Computed values

crystal; system; method; remark; result
(101)-oriented alpha-cristobalite SiO2 with a silanol number of 4.9 OH/nm2 (all single silanols); "reaction O-TiBr3* + H2O → O-TiBr2(OH)* + HBr (co-reactant's ligand exchange; following O-H* + TiBr4 → O-TiBr3* + HBr; the grafted Ti is bonded to one O of the surface), 1.63 nm² cell"; RPBE//r²SCAN+rVV10; r2SCAN+rVV10 missed its lab check on barriers; "activation barrier (from the adsorbed state) 0.80 eV; transition-state energy (relative to the separated reactants) 0.50 eV; reverse barrier (from the adsorbed products) 0.37 eV; overall barrier (largest rise from any state to a later one, desorption included) 0.80 eV"
germanium (100) surface in the 2×1 reconstruction with one bromine atom at each end of every dimer; "etch step (*Ge)2GeBr2 + HBr(g) → (*Ge)GeBr3 + *GeH (HBr breaking the Ge-Ge back bond; once the site has reacted with 1 HBr), 1.28 nm² cell"; HSE06-D3(BJ)//r²SCAN+rVV10 with a ωB97M-V cluster correction; "r2SCAN+rVV10 missed its lab check on barriers; a higher saddle may lie on the way; includes the strain of a crowded layer"; "activation barrier (from the adsorbed state) 2.01 eV; transition-state energy (relative to the separated reactants) 1.76 eV; reverse barrier 1.97 eV; overall barrier (largest rise from any state to a later one) 2.01 eV"
β-Si3N4(0001) with a NH2 coverage of 6.0 nm⁻² and a NH coverage of 6.0 nm⁻²; "etch step (*N)2Si(OH)2 + H3PO4(g) → (*N)Si(OH)2(OPO(OH)2)···*NH (H3PO4 adding across the Si-N back bond; once the site has reacted with 1 H2O; the site also has a dative bond to *NH2), 1.50 nm² cell"; r²SCAN+rVV10; "this method missed its lab check on barriers; a higher saddle may lie on the way"; "activation barrier (from the adsorbed state) 0.87 eV; transition-state energy (relative to the separated reactants) -0.67 eV; reverse barrier (from an intermediate) 0.39 eV; overall barrier (largest rise from any state to a later one) 0.87 eV"
otherwise H-covered Si(001)-2×1; "reaction Ga(CH3)2* + H* → GaCH3* + CH4(g) (elimination from an adsorbed fragment; the group's CH3 leaves with the other site's H) at the two atoms of one dimer (Ge-Ga(CH3)2 and Ge-H), 2.36 nm² cell"; HSE06-D3(BJ)//r²SCAN+rVV10; not checked against measurements; "activation barrier 1.82 eV; reverse barrier (from the adsorbed products) 1.29 eV"
monoclinic HfO2(-111) ALD starting surface with 2.3 terminal hydroxyls and 2.3 bridging hydroxyls (OH) per nm²; reaction O-H* + SiMe3(NHSiMe3) → O-SiMe3* + SiMe3(NH2) (first ligand exchange), 1.31 nm² cell; ωB97M-V//r²SCAN+rVV10; "r2SCAN+rVV10 missed its lab check on barriers; a higher saddle may lie on the way; a more strongly bound state lies off this path; other bonds change too; the barrier may be largely the molecule's release from another site"; activation barrier (from the adsorbed state) 0.85 eV
(111)-oriented silicon in which every top surface atom carries one H atom; etch step (*Si)3SiH + NF2(g) → (*Si)3Si• + NHF2(g) (NF2• taking H), 1.15 nm² cell; RPBE//r²SCAN+rVV10; "r2SCAN+rVV10 missed its lab check on barriers; semilocal DFT tends to lower or remove radicals' barriers"; "activation barrier (from the adsorbed state) 0.43 eV; transition-state energy (relative to the separated reactants) 0.50 eV; reverse barrier (from the adsorbed products) 0.29 eV; overall barrier (largest rise from any state to a later one, desorption included) 0.50 eV"
fluorine-passivated α-Al2O3(0001) with 10.2 fluorine atoms per nm²; ligand transfer F* + CCl4 → Cl* + CFCl3, which hands Cl to a top Al atom (originally bonded to 2 O and 2 F), 1.37 nm² cell; rev-vdW-DF2//r²SCAN+rVV10; "r2SCAN+rVV10 missed its lab check on barriers; the starting site has a lower form"; "activation barrier (from the adsorbed state) 0.42 eV; transition-state energy (relative to the separated reactants) 0.14 eV; reverse barrier (from the adsorbed products) 0.33 eV; overall barrier (largest rise from any state to a later one, desorption included) 0.42 eV"
unpassivated clean GaSb(110) surface; "reaction NH3(g) → NH2* + H* (dissociative adsorption; NH2 goes to the Ga atom and H to the Sb atom) at two bonded surface atoms (bare Ga and bare Sb), 1.58 nm² cell"; HSE06-D3(BJ)//r²SCAN+rVV10; r2SCAN+rVV10 missed its lab check on barriers; "activation barrier (from the adsorbed state) 2.22 eV; transition-state energy (relative to the separated reactants) 0.98 eV; reverse barrier 0.68 eV"